4H-SiC, complex of a vanadium atom occupying a silicon lattice site and a silicon antisite on the carbon site, 4H polytype, charge +2, spin 1/2, on the hexagonal site of C and the hexagonal site of Si, about Cs symmetry, nucleus: Si with 3 C at 1.77 to 1.92 Å and 1 V at 2.17 Å, 2.17 Å from the atom with the most spin, mean of 3 alike / HSE06 hybrid DFT (remark: the isotropic part lacks core polarization) / principal ²⁹Si hyperfine value (smallest in size) 38.3 MHz / principal ²⁹Si hyperfine value (middle in size) 40.8 MHz / principal ²⁹Si hyperfine value (largest in size) 52.2 MHz
diamond cubic Si (Fd-3m), Au on Si's site next to S on Si's site, charge 0, spin 1/2, about Cs symmetry, nucleus: Si with 3 Si at 2.32 to 2.34 Å and 1 Au at 2.35 Å, 2.35 Å from the atom with the most spin / HSE06 hybrid DFT (remark: the isotropic part lacks core polarization) / principal ²⁹Si hyperfine value (smallest in size) 22.3 MHz / principal ²⁹Si hyperfine value (middle in size) 23.0 MHz / principal ²⁹Si hyperfine value (largest in size) 24.6 MHz
zinc-blende SiGe (F-43m), Hg on Si's site, an ordered alloy, charge -1, spin 1/2, about Cs symmetry, nucleus: Si with 4 Ge at 2.38 to 2.41 Å, 6.2 Å from the atom with the most spin / HSE06 hybrid DFT (remark: sensitive to the k-mesh; the isotropic part lacks core polarization) / principal ²⁹Si hyperfine value (smallest in size) -7.07 MHz / principal ²⁹Si hyperfine value (middle in size) -7.30 MHz / principal ²⁹Si hyperfine value (largest in size) -16.6 MHz